Computed values

r2SCAN+rVV10 run on orthorhombic EuBe8As2P4(105) slab (Immm) finished: surface formation energy = 0.8 J/m²